MgSc2O in #166
functional: SevenNet-l3i5 (machine-learned potential)
GH: 47.63 GPa
aggregate Young's modulus Y (VRH): 125.5 GPa
elastic modulus C11: 201.1 GPa
elastic modulus C12: 109.4 GPa
elastic modulus C13: 54.55 GPa
elastic modulus C33: 200.8 GPa

NaCuMnTeSe in #156, 1 + 1 superlattice
functional: SevenNet-0 (machine-learned potential)
GH: 11.18 GPa
aggregate Young's modulus Y (VRH): 30.01 GPa
elastic modulus C11: 52.90 GPa
elastic modulus C12: 31.32 GPa
elastic modulus C13: 18.09 GPa
elastic modulus C33: 47.05 GPa

Rb2Pt3Se4 in #69
functional: PET-OMat-S (machine-learned potential)
GH: 5.32 GPa
aggregate Young's modulus Y (VRH): 14.59 GPa
maximum phonon frequency at Γ (simulation cell): 227.4 1/cm
νH: 0.372
longitudinal sound velocity vl (polycrystalline): 1.967 km s⁻¹
shear sound speed (polycrystalline): 0.888 km s⁻¹

BaSrO2 in P-6m2, 1 + 1 superlattice
functional: WC
GH: 43.16 GPa
aggregate Young's modulus Y (VRH): 111.5 GPa
νH: 0.291
longitudinal sound velocity vl (polycrystalline): 5.000 km s⁻¹
shear sound speed (polycrystalline): 2.713 km s⁻¹
elastic Debye temperature θD: 342.7 K

LiRuNiGa in #216
functional: SevenNet-l3i5 (machine-learned potential)
GH: 42.10 GPa
aggregate Young's modulus Y (VRH): 116.5 GPa
elastic modulus C11: 196.5 GPa
elastic modulus C12: 152.6 GPa
elastic modulus C44: 64.99 GPa
maximum phonon frequency at Γ (simulation cell): 429.5 1/cm

AgGaSeS in #115, 2 + 2 superlattice
functional: r²SCAN
GH: 19.88 GPa
aggregate Young's modulus Y (VRH): 53.98 GPa
elastic modulus C11: 102.9 GPa
elastic modulus C12: 29.52 GPa
elastic modulus C13: 53.50 GPa
elastic modulus C33: 92.84 GPa

ordered Hf1.5Zr1.5N in #155, 1 + 1 superlattice
functional: SevenNet-l3i5 (machine-learned potential)
GH: 48.97 GPa
aggregate Young's modulus Y (VRH): 130.9 GPa
maximum phonon frequency at Γ (simulation cell): 414.7 1/cm
νH: 0.337
longitudinal sound velocity vl (polycrystalline): 4.539 km s⁻¹
shear sound speed (polycrystalline): 2.251 km s⁻¹

HfMn2Co2Zn in #115, 2 + 2 superlattice
functional: r²SCAN
remark: doubtful
GH: 57.82 GPa
aggregate Young's modulus Y (VRH): 132.0 GPa
νH: 0.142
longitudinal sound velocity vl (polycrystalline): 3.840 km s⁻¹
shear sound speed (polycrystalline): 2.481 km s⁻¹
elastic Debye temperature θD: 337.2 K